Calculated properties

## tetragonal CuAg2NTe4 (#113)
HSEsol results
remark: doubtful: it includes the strain energy of another functional's geometry
relative energy E_rel (reference: I-4 ordering): 3.644 meV per atom

## triclinic SnCd2GeP4 (#1)
HSEsol results
remark: doubtful: it includes the strain energy of another functional's geometry
relative energy E_rel (reference: I-4 ordering): 59.51 meV per atom

## orthorhombic CdHgZn2S4 (cadmium mercury zinc sulfide) (#39)
PBE0-1/3 results
remark: doubtful: it includes the strain energy of another functional's geometry
relative energy E_rel (reference: I-4 ordering): 3.840 meV per atom

## orthorhombic Zn4SeSTe2 (#40)
HSE06 results
relative energy E_rel (reference: I-4 ordering): 7.280 meV per atom